First-principles data

compound & system & method & remark & result \\
\hline
fluorinated m-HfO$_2$(-111) slab with F coverage of 18.3 nm⁻² & one impact of a neutral 5 eV Cl atom, incident along the normal, on a line that passes 1.14 Å from F 1.0 Å above the top and 1.30 Å from Hf 0.5 Å below the top, slab at 0 K & RPBE on r2SCAN geometries & not checked against measurements; one trajectory, not a mean; too near zero to tell its sign & lasting energy change (of the relaxed slab and whatever left it, at rest, over the untouched slab and the free projectile) -0.07 eV \\
clean Si(100)-p(2×2) with buckled dimers & one impact of a neutral 25 eV He atom, incident along the normal, on a line that passes 1.79 Å from Si at the top and 0.84 Å from Si 1.4 Å below the top, slab at 0 K & PBEsol on r2SCAN geometries & not checked against measurements; a longer run might end differently; one trajectory, not a mean & lasting energy change (of the relaxed slab holding the He and whatever left it, at rest, over the untouched slab and the free projectile) 2.04 eV \\
clean W(100) & one impact of a neutral 15 eV He atom, incident along the normal, on a line that passes 1.18 Å from W at the top and 1.37 Å from W 1.5 Å below the top, slab at 0 K & RPBE on r2SCAN geometries & not checked against measurements; one trajectory, not a mean & lasting energy change (of the relaxed slab holding the He and whatever left it, at rest, over the untouched slab and the free projectile) 5.44 eV \\
bare Si0.5Ge0.5(100), with buckled dimers (p(2×2)) & one impact of a neutral 25 eV Ar atom, incident along the normal, aimed at a point 0.1 Å from the highest atom, which is Ge, on a line that passes 0.09 Å from Ge at the top and 1.84 Å from Ge 1.7 Å below the top, slab at 0 K & r2SCAN+rVV10 on r2SCAN geometries & not checked against measurements; a longer run might end differently; one trajectory, not a mean & lasting energy change (of the relaxed slab and whatever left it, at rest, over the untouched slab and the free projectile) 3.07 eV \\
monolayer of MoS2 & one impact of a neutral 50 eV Ar atom, incident along the normal, aimed at a point 0.1 Å from the highest atom, which is S, on a line that passes 0.10 Å from S at the top and 1.73 Å from Mo 1.6 Å below the top, slab at 0 K & r²SCAN & not checked against measurements; one trajectory, not a mean & lasting energy change (of the relaxed slab and whatever left it, at rest, over the untouched slab and the free projectile) 5.81 eV \\
rearranged form of amorphous SiO2 with F & one impact of a neutral 35 eV Ar atom, incident along the normal, on a line that passes 0.56 Å from F 1.4 Å below the top and 0.92 Å from Si 2.3 Å below the top, slab at 0 K & r2SCAN+rVV10 on r2SCAN geometries & not checked against measurements; one trajectory, not a mean; a learned potential made the glass & lasting energy change (of the relaxed slab and whatever left it, at rest, over the untouched slab and the free projectile) 10.49 eV \\
clean Cu(111) & one impact of a neutral 75 eV Ar atom, 0° off normal, aimed 0.1 Å from the uppermost Cu, initial line of flight 0.10 Å from top Cu and 1.36 Å from Cu at depth 2.1 Å, T$_{sub}$ = 0 K & r²SCAN & not checked against measurements; the pseudopotentials make the closest collision's repulsion too high; a longer run might end differently; one trajectory, not a mean & lasting energy change (of the relaxed slab and whatever left it, at rest, over the untouched slab and the free projectile) 1.62 eV \\
rearranged configuration of F- and NH-bearing amorphous Si$_3$N$_4$ & one impact of a neutral 25 eV Ar atom, incident along the normal, aimed at a point 0.1 Å from the highest Si atom, on a line that passes 0.69 Å from F 0.6 Å above the top and 0.10 Å from Si 0.8 Å below the top, slab at 0 K & PBEsol on r2SCAN geometries & not checked against measurements; one trajectory, not a mean; a learned potential made the glass & lasting energy change (of the relaxed slab and whatever left it, at rest, over the untouched slab and the free projectile) 3.37 eV \\